* ordered Sr<sub>0.75</sub>Ca<sub>0.25</sub>O (Pm-3m, cubic): MACE-MPA-0 (machine-learned potential) polycrystalline longitudinal sound velocity 6.100 km s⁻¹, transverse elastic wave velocity in the polycrystal 3.653 km s⁻¹, elastic-constant Debye temperature T<sub>D</sub> 470.0 K
* Ca3Au2Zn2Sb4 (P-3m1), -1.2% biaxial strain in the (0001) plane: optB88-vdW near-Fermi-level density of states (DOS, window half-width ≈ 0.4 eV) 0.153 states/eV per atom
* NbIr<sub>2</sub> (P6/mmm, hexagonal): BLYP near-Fermi-level density of states (DOS, window half-width ≈ 0.2 eV) 1.247 states/eV per atom, Fermi-surface average of v<sub>F</sub> 4.385 10⁵ m/s, Voigt–Reuss–Hill shear modulus 47.95 GPa, modulus of elasticity (Hill average) 135.5 GPa, elastic stiffness coefficient c<sub>11</sub> 383.0 GPa, elastic stiffness coefficient c<sub>12</sub> 322.3 GPa
* ScSb<sub>2</sub> (P4/nmm, tetragonal): MACE-MPA-0 (machine-learned potential) elastic stiffness coefficient c<sub>11</sub> 87.32 GPa, elastic stiffness coefficient c<sub>12</sub> 61.83 GPa, elastic stiffness coefficient c<sub>13</sub> 27.95 GPa, elastic stiffness coefficient c<sub>33</sub> 86.06 GPa, elastic stiffness coefficient c<sub>44</sub> -256.1 GPa, Γ-point frequency of the computational cell's topmost phonon branch 197.5 cm⁻¹
* Sn<sub>2</sub>TiS<sub>4</sub>Se<sub>2</sub> (C2/m, monoclinic): r²SCAN+D3(BJ) ΔH<sub>f</sub> -0.80 eV atom⁻¹
* SrAu2GeS2Se2 (P21212), P21212 order with 54% unlike pairs: PBEsol electron band mass 0.55 m0
* GaAs<sub>5</sub> (Cc, monoclinic): r²SCAN+D3(BJ) ΔH<sub>f</sub> 0.03 eV atom⁻¹
* FePt3 (I4/mmm), +0.75% biaxial strain in the (001) plane: PBEsol (remark: doubtful) magnetocrystalline anisotropy energy (MAE, easy axis positive) -0.181 meV/atom, uniaxial magnetocrystalline anisotropy constant K<sub>u</sub> (positive for easy axis) -2.017 MJ/m³ [observed: FePt3 (chemically disordered, Fm-3m): magnetic anisotropy constant 0.006 MJ/m³ (film, uniaxial Ku, disordered by ion irradiation)]
* UNi<sub>2</sub>Sn (Fm-3m, cubic): r2SCAN bulk elastic modulus 157 GPa
* Au<sub>4</sub>Cu<sub>3</sub>In (I4/mmm, tetragonal): r2SCAN mean atomic volume 15.8 A^3/atom
* Mg<sub>2</sub>Pt<sub>4</sub>B (Cmmm, orthorhombic), under 9 GPa pressure: WC near-Fermi-level density of states (DOS, window half-width ≈ 0.2 eV) 0.288 states/eV per atom
* Co<sub>3</sub>CuAl<sub>2</sub> (P3m1, trigonal), under 4.5 GPa pressure: PBEsol lattice parameter a 2.581 Å, cell length c 11.81 Å, calculated density 7.172 g/cm^3, mean nearest-neighbour (NN) spacing 2.436 Å, smallest first-neighbour distance of copper 2.499 Å, largest Cu–ligand distance in the first coordination shell 2.581 Å